Compound  Symmetry  Theory  Remark  Excess enthalpy over a mechanical mixture of Fm-3m NbC and Fm-3m NbN [meV per atom]
Nb4CN3  Pm-3m  DFT-r2SCAN  doubtful: the cell and its end members may not have kept one structure  -2.959